Simulation summary

Calculations on a Br atom (bonded to Ti; one of 4 alike) of intact adsorbed TiBr4 on silylated SiO₂ (α-cristobalite, (101) face) with 2.4 –OSi(CH₃)₃ and 2.4 residual OH per nm² (coverage = 0.61/nm2) with PBEsol ΔSCF on r2SCAN+rVV10 geometries (remark: its lab check passed, but had no case like this; one of several forms of this termination) yield a Br 3d5/2 core-level binding energy (CLBE, from the surface's pre-adsorption vacuum level, aligned to one measured peak) of 74.10 eV.